gas-phase reaction Y(OiPr)3 → Y(OH)(OiPr)2 + propene by ωB97M-V//PBE0-D3(BJ) (remark: not checked against measurements) -> reaction enthalpy at 298 K 61.7 kJ mol⁻¹, Δ<sub>r</sub>G (298 K, 1 bar) 11 kJ mol⁻¹, Δ<sub>r</sub>G (500 K, 1 bar) -27 kJ mol⁻¹, Δ<sub>r</sub>G (700 K, 1 bar) -64 kJ mol⁻¹
bare TiSi<sub>2</sub> (001) substrate (C54 phase), surface Si atom (bonded to 2 Si and 3 Ti, and to N of the adsorbate; 0.1 Å below the adsorbate-free surface's top heavy atom; one of 2 alike) beside adsorbed atomic N, coverage 0.64 per nm² by PBEsol ΔSCF on r2SCAN+rVV10 geometries (remark: its lab check passed, but had no case like this; the thin slab distorts; the surface is metastable, as it has a lower form) -> Si 2p3/2 binding energy (referenced to the Fermi level, calibrated to one measured line) 99.68 eV, Si 2p3/2 BE shift from the substrate signal 0.52 eV
gas-phase dissociative ionization e⁻ + InH(OEt) → InH + OEt⁺ (rearranged) + 2 e⁻ by CCSD(T)//ωB97X-D3(BJ) (remark: not checked against measurements) -> minimum energy thermochemically required for the reaction at 0 K 8.15 eV
amorphous multicomponent oxide with In, Ga and Zn cations in a mole ratio of 3:2:1, In atom (with a share of the trapped electrons; neighbours O at 2.10, 2.25, 2.33 and 2.40 Å; nearest metal In at 2.82 Å; 2.94 Å from the defect) at interstitial H (charge -1; as a hydroxyl; nearest metals In at 2.6 Å, In at 2.7 Å, In at 2.9 Å, In at 2.9 Å and Ga at 3.2 Å) by LAK ΔSCF on r2SCAN geometries (remark: not checked against measurements; a learned potential made the glass; it may ionize in a larger cell; metals trap two of the electrons, and in HSE06 such forms are almost never as stable as charge +1; without the cell's charged background, about 0.2 eV higher per unit of positive charge) -> In 3d binding energy relative to the average for indium in the defect-free film -0.17 eV
Si<sub>2</sub>H<sub>6</sub>(a) + Br(a) → SiH<sub>3</sub>SiH<sub>2</sub>(a) + HBr(a) on Mo<sub>3</sub>Si(110) (Si-terminated) by harmonic transition-state theory on optB88-vdW//rev-vdW-DF2 (remark: the same calculation in rev-vdW-DF2 missed its lab check on barriers; an adsorbate has partly split) -> common logarithm of the rate constant of the forward reaction in s⁻¹ per site, at 200 °C and unit coverages 3.7, common logarithm of the rate constant of the forward reaction in s⁻¹ per site, at 300 °C and unit coverages 5.5, common logarithm of the rate constant of the forward reaction in s⁻¹ per site, at 400 °C and unit coverages 6.8, log10(k<sub>rev</sub>/s⁻¹) at 300 °C, per site at unit coverages 10.8
clean RuAl(110), surface Al atom (bonded to 6 Ru and 2 Al, and to F of the adsorbate; level with the adsorbate-free surface's top heavy atom; one of 2 alike) beside reacted NF3 (split into N (on Al and Ru) and 3 × F (on Al and Ru)), coverage 1.00 per nm² by r2SCAN ΔSCF on r2SCAN+rVV10 geometries (remark: its lab check passed, but had no case like this; its calibration, in a metal, may not carry over; other products may be lower) -> Al 2p3/2 binding energy (referenced to the Fermi level, calibrated to one measured line) 72.27 eV
threefold-coordinated In atom (two P neighbors, one O neighbor, one dangling bond) near the Al<sub>2</sub>O<sub>3</sub>/In-terminated InP(001) interface, 0.4 Å into the InP from interface 1, the upper cation-terminated (001) face of InP against Al2O3 by HSE06 (remark: one site in one model) -> total spin moment in charge state -1 0.00 μ_B, nearest-neighbor distance of the In atom, to O, charge state -1 2.381 angstrom, IAO charge on the indium atom (q = -1) 0.28 e
amorphous Ga-Zn oxide (Ga:Zn = 1:1), Ga atom (bonded to 4 O; 3.30 Å from the defect) at interstitial H (charge -1; as a hydroxyl; nearest metals Ga at 2.3 Å, Zn at 2.5 Å, Zn at 2.8 Å, Zn at 2.9 Å and Zn at 3.0 Å) by r²SCAN (remark: such values missed their lab check; a learned potential made the glass; metals trap two of the electrons, and in HSE06 such forms are almost never as stable as charge +1; includes a lasting rearrangement of the glass) -> C_Q(⁷¹Ga) -16.8 MHz, asymmetry η<sub>Q</sub> of the quadrupole coupling tensor 0.36
CN adlayer on Si-terminated NiSi<sub>2</sub>(111), 1.15 nm² cell by r2SCAN+rVV10//rev-vdW-DF2 (remark: not checked against measurements; the surface itself rearranges; at best metastable in rev-vdW-DF2; lies above a mixture of thinner and denser layers in rev-vdW-DF2; may be far too high, as forms that rebuild the surface were set aside) -> Ē_f per adsorbate (θ = 13.0 nm⁻², zero of energy: CH<sub>4</sub>(g), NH<sub>3</sub>(g), H<sub>2</sub>(g)) 3.39 eV, Ē_f per adsorbate (θ = 13.9 nm⁻², zero of energy: CH<sub>4</sub>(g), NH<sub>3</sub>(g), H<sub>2</sub>(g)) 3.39 eV
amorphous multicomponent oxide with In, Ga and Zn cations in a mole ratio of 1:3:6, O atom (bonded to 1 Ga and 3 Zn at 1.87 to 2.14 Å), defect-free, quenched sample 2 by HSE06 on r2SCAN geometries (remark: such values missed their lab check; a learned potential made the glass) -> ¹⁷O quadrupolar coupling constant C_Q 2.33 MHz
the aqueous oxidation of the Si-H bond of Si(OSiH3)3-H (a cluster model of silicon's native oxide) by H2O2 with HF, 3 further explicit waters, etchant at 1 mol/L, its parts already together, multistep oxidation by ωB97M-V/SMD//B3LYP-D4 (remark: this method missed its lab check; in ωB97M-V/SMD it lies below a neighboring minimum, so is no barrier from that side) -> G<sub>rel</sub> of the Si–O bond-forming, H-transfer transition state TS1 (25 °C, zero at separated reactants) 78.6 kJ mol⁻¹
antipolar o-ZrO<sub>2</sub> (211) film (Pbca, freestanding, 5 cation layers thick), indexed on a 10.1 × 5.3 × 5.1 Å cell, at +1.5% biaxial strain, bare by LDA on r2SCAN+rVV10 geometries (remark: not checked against measurements) -> surface energy γ (mean of both faces, relative to the equally strained crystal) 1.49 J/m2, E − E<sub>bulk</sub>(monoclinic P21/c, unstrained) 502.1 meV per cation, bulk energy change from the unstrained monoclinic (P21/c) phase to the parent crystal at the slab's strain 66.0 meV per cation, magnitude of the vacuum-level step across the film 0.00 eV
Σ3 (112)[1-10] symmetric tilt grain boundary in L12 Al3Sc by r²SCAN (remark: not checked against measurements) -> γ<sub>GB</sub> 0.94 J/m2, areal excess volume 0.29 angstrom
CH<sub>3</sub>O adsorbed on Ru/Si-terminated CsCl-type RuSi(110), 0.97 nm² cell by rev-vdW-DF2 -> Φ at 1.0 adsorbates per nm² 4.93 eV, layer-averaged Bader charge of the adsorbates at a surface density of 1.0 nm⁻² -0.81 e, Φ at 2.1 adsorbates per nm² 4.37 eV, layer-averaged Bader charge of the adsorbates at a surface density of 2.1 nm⁻² -0.79 e, Φ at 4.1 adsorbates per nm² 3.92 eV, layer-averaged Bader charge of the adsorbates at a surface density of 4.1 nm⁻² -0.79 e
thermal Ru ALD on Ru(0001) using Ru(C<sub>6</sub>H<sub>6</sub>)(TMM) followed by O<sub>3</sub>, doses: 10 Pa for 2 s then 100 Pa for 10 s, with 5 s purges, tmm: trimethylenemethane by a mean-field microkinetic model on optB88-vdW//rev-vdW-DF2 (worse than guessing on published processes) (remark: this model missed its lab check; the model has no sink for the precursor's carbon, so any that stays limits growth; no growth of Ru, with solid RuO2 favoured; that may be false, as this functional puts deposition too far uphill; the lack of growth may be false, as a ligand can't leave in the model) -> net Ru deposition per ALD cycle at 100 °C 0.00 atoms/nm², net Ru deposition per ALD cycle at 200 °C 0.00 atoms/nm²
CF<sub>3</sub>CFC(O)CF<sub>3</sub>⁺ (isomerized) + CF<sub>3</sub> + 2e⁻ channel in electron-impact ionization of gas-phase C<sub>5</sub>F<sub>10</sub>O, parent molecule: perfluoro(3-methyl-2-butanone) by r2SCAN-D4//ωB97X-D3(BJ) -> minimum energy thermochemically required for the reaction at 0 K 13.15 eV
aqueous conversion of [Hf(C3H6NO2)(OH)3(H2O)] (distorted octahedral, singlet, ligand bound by 1 amine N and 1 carboxyl O) to [Hf(C3H7NO2)(OH)4(H2O)] (octahedral, singlet, ligand bound by 1 carboxyl O, protonated at amine N), balanced by liquid water; ligand, in any protonation state: β-alaninate by LC-ωPBE-D3(BJ)/SMD//B3LYP-D4 with no outer waters (remark: not checked against measurements) -> standard Gibbs free energy change at 25 °C 9.6 kJ mol⁻¹
cyclo[CCH<sub>2</sub>CH<sub>2</sub>CCHCH<sub>2</sub>CH<sub>2</sub>CH]* + O* → cyclo[CCCH<sub>2</sub>CH<sub>2</sub>CCHCH<sub>2</sub>CH<sub>2</sub>]* + OH* on Ir(211) by optB88-vdW//rev-vdW-DF2 (remark: not checked against measurements) -> ΔE<sub>rxn</sub> (species adsorbed separately) -0.55 eV
gaseous SiF3(iPr-amd), iPr-amd: N,N'-diisopropylacetamidinato by PBE0-D3(BJ) -> dipole moment 6.50 D, E<sub>HOMO</sub> -6.82 eV, theoretical HOMO–LUMO gap 6.25 eV, zero-point vibrational energy (ZPVE) 670.6 kJ mol⁻¹, standard molar entropy at 298 K 547 J/(mol K), harmonic wavenumber of the strongest infrared band 1541 cm-1
amorphous InGaZnO4 of low density (4.75 g/cm³), O atom (bonded to 3 In at 2.00 to 2.09 Å), defect-free, quenched sample 5 by LAK on r2SCAN geometries (remark: such values missed their lab check; a learned potential made the glass) -> ¹⁷O quadrupolar coupling constant C_Q 4.59 MHz
gaseous GeMe3(NCO)⁻, doublet, anion of: (isocyanato)trimethylgermane by ωB97X-D3(BJ) (remark: the ion is at best metastable) -> E<sub>ZPE</sub> 3.281 eV
SiF<sub>3</sub>–OSiH<sub>3</sub> + H2O (aqueous Si–O cleavage assisted by H<sub>2</sub>SO<sub>4</sub>, SiO<sub>2</sub> cluster model), 3 further explicit waters, etchant at 1 mol/L, its parts already together, associative path by ωB97M-V/C-PCM//B3LYP-D4 (remark: this method missed its lab check) -> effective activation Gibbs energy at 25 °C (maximum rise above the lowest preceding minimum, reactants included) 54.8 kJ mol⁻¹, log10 of the reaction rate per bond in 1/s from the Eyring equation at 25 °C with the preassociated etchant complex at 1 M 3.2
the gas-phase dissociation TaClBr2⁻ → TaClBr + Br⁻ by ωB97M-V//ωB97X-D3(BJ) (remark: not checked against measurements; a ground state's spin is unsure) -> reaction energy for dissociation at 0 K 2.43 eV
tetragonal (P42/nmc) HfO2 with Ca on 3.12% of the cation sites and compensating vacancies on 1.56% of the O sites, clamped to the polar phase's (001) plane at 0% biaxial strain, in its own lowest orientation, one quasi-random Hf31CaO63 cell by r2SCAN+rVV10 -> mass density ρ 10.269 g/cm3, effective phonon frequency of the polar modes 107 cm-1